Computed values

formula & space group & theory & remark & formation energy per atom [eV atom⁻¹] \\
\hline
W2PtPd3 & Pmm2 & r2SCAN meta-GGA & - & -0.13 \\
Zn4S3Se & I4/mmm & DFT-LDA & doubtful: it includes the strain energy of another functional's geometry & -0.54 \\
Cu-Sn compound CuSn$_{2}$ & Fm-3m & HSE06 hybrid DFT & - & 0.06 \\
TiV3C4 & Pmm2 & PET-MAD-S 1.6 (machine-learned potential) & - & -0.15 \\